formula & system & theory & remark & result \\
\hline
the gas-phase silylation Ta((CH3)3CN)(N(CH3)2)3 + Si2H6 → Ta((CH3)3CN)(N(CH3)2)2(SiH3) + SiH3N(CH3)2 & - & PW6B95-D3(BJ)//ωB97X-D3(BJ) & not checked against measurements & reaction enthalpy ΔH$_r$ (298 K) 31.9 kJ/mol \\
V_Ti on the Si/Ti-terminated (101) surface of FeB-type TiSi & unreconstructed surface, lowest-energy termination & GGA-PBEsol & not checked against measurements & effective formation energy E$_f$,eff at T = 300 °C, referenced to the stoichiometric bulk 1.03 eV \\
gaseous Co(CO)(NO) & name: carbonyl(nitrosyl)cobalt & PBE0-D3(BJ)//ωB97X-D3(BJ) & not checked against measurements & adiabatic ionization energy 7.45 eV; vertical electron affinity 1.02 eV; EA_adiab 1.53 eV \\
atomic N adsorbed on hydroxylated bixbyite In2O3(111), with 3.4 bridging OH per nm² & coverage 0.56 per nm² & RPBE-D3//r²SCAN+rVV10 & not checked against measurements; the gap nearly closes, so it's sensitive to the cell and method; a bond of the surface opens & E$_{ads}$ (negative for stable adsorption) -2.13 eV; energy of adsorption from half an isolated N$_2$ molecule 2.92 eV \\
polar orthorhombic (space group No. 29) HfO$_2$ co-substituted with Y (6.25% of cation sites) and Ti (3.12% of cation sites) plus compensating O-site vacancies (1.56% of O sites) & stress-free, one Hf$_{29}$Y$_2$TiO$_{63}$ SQS, monodomain, 1 = long axis, 3 = polarization direction with fluorite as the nonpolar reference & HSE & not checked against measurements & e33 -1.43 C/m²; e31 -2.34 C/m²; e32 -1.59 C/m²; e15 -0.31 C/m²; e24 0.53 C/m² \\
bare W(110) slab & O atom (bonded to C, and to 2 W of the surface) of intact adsorbed EtCOOH, adsorption density 0.88 nm⁻² & r²SCAN on r²SCAN+rVV10 geometries & - & atoms-in-molecules (AIM) charge on O in the ground state -1.16 e; Bader charge on core-ionised O, counting the hole's positive charge -0.76 e; change in adsorbate Bader electron population from the ground state to the core-hole state (overestimates electron transfer) 0.58 \\
the gas-phase dissociative electron attachment e⁻ + Ru(EtCp)Et(CO) → Ru(EtCp)(CO)⁻ + C2H5 & - & ωB97M-V//ωB97X-D3(BJ) & not checked against measurements & thermodynamic energy threshold E$_{thr}$ at 0 K 1.88 eV \\
gas-phase reaction Fe(C4H6)(CO)3 → Fe(C4H6)(CO)2 + CO & C4H6: butadiene & ωB97M-V//PBE0-D3(BJ) & this method missed its lab check; unsure, as CCSD(T) disagrees; a ground state's spin is unsure & bond dissociation enthalpy at 298 K 150.6 kJ/mol; Gibbs free energy of reaction at 298 K and 1 bar 96 kJ/mol; Gibbs free energy of reaction at 500 K and 1 bar 58 kJ/mol; Gibbs free energy of reaction at 700 K and 1 bar 20 kJ/mol \\